Calculated properties

At the rVV10 level, Bi1 Sb1 Se1 Te2 (P2/m, No. 10) shows a Hill shear modulus of 19.83 GPa, an isotropic Young's modulus in the Voigt–Reuss–Hill (VRH) scheme of 49.96 GPa, a highest phonon frequency at q = 0 for the cell used in the calculation of 156.7 1/cm, a ΔE_mix vs. R-3m Sb2SeTe2 and R-3m Bi2SeTe2 of 1.525 meV atom⁻¹ and a Poisson's ratio (Voigt–Reuss–Hill average) of 0.260.

According to SevenNet-0 (machine-learned potential), Ag1 Au3 In2 Y6 (I4mm, No. 107) has a Hill shear modulus of 12.90 GPa, an isotropic Young's modulus in the Voigt–Reuss–Hill (VRH) scheme of 36.37 GPa, a highest phonon frequency at q = 0 for the cell used in the calculation of 147.9 1/cm, a ΔE_mix vs. P4/mmm Y3Ag2In and P4/mmm Y3Au2In of -0.089 meV atom⁻¹, a Poisson's ratio (Voigt–Reuss–Hill average) of 0.410 and a polycrystalline P-wave velocity of 3.226 km s⁻¹.

At the rev-vdW-DF2 level, Al1 Ga1 S1 Te1 (P3m1, No. 156) shows a Hill shear modulus of 15.72 GPa, an isotropic Young's modulus in the Voigt–Reuss–Hill (VRH) scheme of 39.62 GPa, an elastic stiffness constant C11 of 85.30 GPa, an elastic stiffness constant C12 of 21.53 GPa and an elastic stiffness constant C13 of 11.70 GPa.

According to PET-MAD-S 1.6 (machine-learned potential), Ag2GaTlO4 (P-3m1) has a Hill shear modulus of 25.50 GPa, an isotropic Young's modulus in the Voigt–Reuss–Hill (VRH) scheme of 71.49 GPa, an elastic stiffness constant C11 of 154.1 GPa, an elastic stiffness constant C12 of 84.21 GPa, an elastic stiffness constant C13 of 84.19 GPa and an elastic stiffness constant C33 of 341.6 GPa.